Sc2AsTe in P63/mmc; HSE06; density of states within about 0.2 eV of the Fermi level 0.440 states/eV per atom